Formula  Method  Remark  Barrier for exchange with a surface atom [eV]
Co adatom on Al(111)  RPBE  the same calculation in r2SCAN+rVV10 missed its lab check on barriers; the adatom is metastable, as it's lower once it enters or rearranges the surface; functionals disagree on its spin  0.131